Task: estimate the HSE06+D3(BJ) result for Rh substituting for Nb in 2H-NbS2 in P63/mmc (1 in 8).
Answer: density of states within about 0.4 eV of the Fermi level 0.304 states/eV per atom

Q: What does PBEsol give for AgCo3CuAl3 in P4mm?
A: The density of states within about 0.4 eV of the Fermi level is 0.733 states/eV per atom, the spin polarisation near the Fermi level is -52.24 % and the largest spin moment on one atom is 1.648 μB.

Task: estimate the r2SCAN+SOC result for Sn_Si (6-fold site) in Ni6Si4Zr in No. 187 (1 in 12).
Answer: density of states within about 0.4 eV of the Fermi level 0.485 states/eV per atom

Task: estimate the PBEsol result for Sn_Bi in AsBiCa2 in No. 123 (1 in 8).
Answer: density of states within about 0.4 eV of the Fermi level 0.406 states/eV per atom